Calculated properties

Formula & Symmetry & Theory & Result \\
\hline
SnTc2F8 & C2/m & r2SCAN+rVV10 shifted to the HSE06 gap & static refractive index n(0) 2.01; ε∞ 4.04; n(589 nm) 2.10; static electronic birefringence 0.446; Δn(589 nm) 0.543; constringence 14 \\
Ba2SbTe5 & I4mm & r2SCAN+rVV10 & Ba 5p electron count per atom (filled states) 6.0; normalized first moment of the occupied Ba 5p projected density of states about EF -13.81 eV; Sb 5s electron count per atom (filled states) 1.8; normalized first moment of the occupied Sb 5s projected density of states about EF -9.51 eV; Sb 5p electron count per atom (filled states) 3.0; Te 5s electron count per atom (filled states) 1.9 \\
Sr2MnRh3As4 & P-4m2 & DFT-r2SCAN & formation energy -0.8 eV/atom \\
CaSn2Cl6 & P21/c & r2SCAN+rVV10 & Sn 5s electron count per atom (filled states) 1.9; band center ε_5s − E_VBM of occupied Sn states -4.20 eV; Sn 5p electron count per atom (filled states) 1.3; Cl 3p electron count per atom (filled states) 5.5; band center ε_3p − E_VBM of occupied Cl states -2.29 eV \\
KAgTiBr6 & P-31c & r2SCAN+rVV10 & V/N 32 Å3/atom \\
Co2PtSe6 & C2/m & r2SCAN+rVV10 & PDOS(EF) of cobalt 3d orbitals per eV per atom of Co 0.66; PDOS(EF) of platinum 5d orbitals per eV per atom of Pt 0.14; PDOS(EF) of selenium 4p orbitals per eV per atom of Se 0.48 \\
NiGa2 & I4/mmm & DFT-r2SCAN & optical reflectivity R at 450 nm 49 %; optical reflectivity R at 550 nm 52 %; optical reflectivity R at 633 nm 53 %; optical reflectivity R at 650 nm 53 % \\
ZrTiCN & R3m & DFT-r2SCAN & wavelength of the dip in reflectivity 600 nm; dip reflectance 21 % \\
ZrAuGaSn & Pmmm & DFT-r2SCAN & real part of the relative permittivity at 633 nm 5.4; ε2 at 633 nm 23 \\
ZrFe & Pm-3m & DFT-r2SCAN & formation energy 0.0 eV/atom \\
In2Sn2Se5 & C2/m & r2SCAN+rVV10 & elastic shear modulus 7.1 GPa; Young's modulus of elasticity 19.6 GPa; Poisson's ratio σ 0.37; calculated density 5.24 g cm⁻³; hydrostatic bulk modulus 17.6 GPa; universal elastic anisotropy (AU) 10 \\
Ba2CePuO6 & P21/c & DFT-r2SCAN & E_above_hull 0.0 meV atom⁻¹; E_coh 6.22 eV/atom; calculated density 7.38 g cm⁻³; SOC-corrected formation energy -3.408 eV/atom \\